First-principles data

With r2SCAN+U, we obtain for CaV3O7 in Pnma an electron effective mass of 13.00 m0.
Calculations on AgCuLaY in F$\bar{4}$3m with DFT-r2SCAN yield a mean Bader charge on lanthanum atoms of 1.28 e, a mean Bader charge on yttrium atoms of 1.52 e, a mean Bader charge on copper atoms of -1.32 e and a mean Bader charge on silver atoms of -1.48 e.
With r2SCAN+rVV10 shifted to the HSE06 gap, we obtain for HoK$_3$Se$_6$Y$_2$ in C2/m an index of refraction at 589 nm for light polarized perpendicular to the ab-plane of 2.29, a refractive index at 589 nm for light polarized along a of 2.45 and a refractive index at 589 nm for light polarized along b of 2.45.
Calculations on C$_{12}$H$_{16}$N$_2$O in P$\bar{1}$ with r2SCAN+rVV10 yield a d$_{NN}$(H–N) of 1.03 Å, a d$_{NN}$(C–H) of 1.08 Å, a d$_{NN}$(C–O) of 1.25 Å, a d$_{NN}$(C–N) of 1.34 Å and a N–N nearest-neighbor distance of 1.39 Å.
With r2SCAN+rVV10, we obtain for AgBi$_2$Se$_4$ in C2/m a C$_{46}$ of 6.0 GPa.
With r2SCAN+rVV10, we obtain for AsBiMg$_2$Rb$_2$ in P4mm a convex hull distance ΔE$_{hull}$ of 25 meV atom⁻¹, an energy of cohesion of 2.52 eV atom⁻¹, a density of 4.41 g/cm3 and a formation energy E$_f$ calculated with spin–orbit coupling (SOC) of -0.691 eV atom⁻¹.
With DFT-r2SCAN, we obtain for CrMn$_4$Se$_8$ in R$\bar{3}$m a chromium electric field gradient (V$_{zz}$) of -0.36 ×10²¹ V/m², a η of the EFG at Cr of 0.00, a Cr NQCC (absolute value) of 1.29 MHz and a highest ν$_{NQR}$(Cr) of 0.647 MHz.
With DFT-r2SCAN, we obtain for F$_6$LaPd in P$\bar{1}$ a C$_{11}$ of 137 GPa, a C$_{12}$ of 38.1 GPa, a C$_{13}$ of 42.4 GPa, a C$_{22}$ of 67.2 GPa, a C$_{23}$ of 41.1 GPa and a C$_{33}$ of 95.4 GPa.
Calculations on Ag$_2$FrRbTe$_2$ in P$\bar{3}$m1 with r2SCAN+rVV10 yield a formation energy from the elements of -0.74 eV atom⁻¹.
Calculations on Rh$_8$Ru in I4/mmm with DFT-r2SCAN yield a mean Bader atomic volume of ruthenium of 13.2 Å^3 and a mean Bader atomic volume of rhodium of 13.8 Å^3.
Calculations on Al$_2$Co$_7$Sc$_3$ in R$\bar{3}$m with DFT-r2SCAN yield a largest spin magnetic moment in an atom-centered sphere of 1.86 μB.
With DFT-r2SCAN, we obtain for PS$_3$Sc$_6$ in P2$_1$/m a phosphorus electric field gradient (V$_{zz}$) of 2.71 ×10²¹ V/m² and a η of the EFG at P of 0.90.
With DFT-r2SCAN, we obtain for BaCuN in P4$_2$/mmc a real permittivity ε′ at 633 nm of 8.1 and an ε$_2$ at 633 nm of 6.2.
With DFT-r2SCAN, we obtain for PtTa$_2$Ti$_2$ in I4/mmm a partial DOS of Ti 3d states at E$_F$ per eV and Ti atom of 0.79, a partial DOS of Ta 5d states at E$_F$ per eV and Ta atom of 0.82 and a partial DOS of Pt 5d states at E$_F$ per eV and Pt atom of 0.19.
Calculations on Br$_6$GaRb$_5$ in C2/m with r2SCAN+rVV10 yield an occupied Br 4p band centre relative to the VBM of -1.35 eV.
Calculations on wurtz-kesterite Ag$_2$FeS$_4$Si with DFT-r2SCAN yield a magnetization M of 0.00 μB per atom.